DFT results

| Formula | Space group | Case | Theory | Result |
|---|---|---|---|---|
| Na₂FeF₅ | C2/c | T = 300 K | r2SCAN+U | phonon thermal conductivity along the a axis 1.4 W m⁻¹ K⁻¹; lattice contribution to the b-axis thermal conductivity 1.3 W m⁻¹ K⁻¹; lattice thermal conductivity along [001] 1.9 W m⁻¹ K⁻¹ |
| K₂PdBrCl₃ | Amm2 | T = 300 K | r2SCAN+rVV10 | phonon thermal conductivity along the a axis 0.69 W m⁻¹ K⁻¹; lattice contribution to the b-axis thermal conductivity 0.85 W m⁻¹ K⁻¹; lattice thermal conductivity along [001] 0.78 W m⁻¹ K⁻¹ |
| CuInSiS₄ | I4̄ | T = 300 K | r2SCAN meta-GGA | κ_L 7.8 W m⁻¹ K⁻¹; k_L (no isotope scattering) 7.9 W m⁻¹ K⁻¹; κ_L at 100 nm grain size 3.3 W m⁻¹ K⁻¹; phonon thermal diffusivity 4.7 mm²/s; volumetric heat capacity at constant volume 1.66 MJ/(m³ K); mode-heat-capacity-weighted average anharmonic linewidth as a percentage of frequency 2.8 |
| CaMgIn₄S₈ | R3m | T = 600 K | r2SCAN meta-GGA | κ_L 1.1 W m⁻¹ K⁻¹; k_L (no isotope scattering) 1.1 W m⁻¹ K⁻¹; κ_L at 100 nm grain size 0.88 W m⁻¹ K⁻¹; phonon thermal diffusivity 0.62 mm²/s; volumetric heat capacity at constant volume 1.71 MJ/(m³ K); mode-heat-capacity-weighted average anharmonic linewidth as a percentage of frequency 7.8 |
| Ba₃Sc₂H₂O₅ | I4/mmm | T = 600 K | r2SCAN meta-GGA | phonon thermal conductivity along the a axis 3.7 W m⁻¹ K⁻¹; lattice contribution to the b-axis thermal conductivity 3.7 W m⁻¹ K⁻¹; lattice thermal conductivity along [001] 1.6 W m⁻¹ K⁻¹ |
| orthorhombic perovskite dysprosium cobaltite | - | T = 300 K | r2SCAN+U | phonon thermal conductivity along the a axis 10 W m⁻¹ K⁻¹; lattice contribution to the b-axis thermal conductivity 10 W m⁻¹ K⁻¹; lattice thermal conductivity along [001] 10 W m⁻¹ K⁻¹ |
| Sr₃CaPtO₆ | R3̄c | T = 600 K | r2SCAN meta-GGA | phonon thermal conductivity along the a axis 2.5 W m⁻¹ K⁻¹; lattice contribution to the b-axis thermal conductivity 2.5 W m⁻¹ K⁻¹; lattice thermal conductivity along [001] 3.5 W m⁻¹ K⁻¹ |
| Gd₃NbO₇ | P1̄ | T = 300 K | r2SCAN meta-GGA | phonon thermal conductivity along the a axis 2.4 W m⁻¹ K⁻¹; lattice contribution to the b-axis thermal conductivity 2.4 W m⁻¹ K⁻¹; lattice thermal conductivity along [001] 2.6 W m⁻¹ K⁻¹ |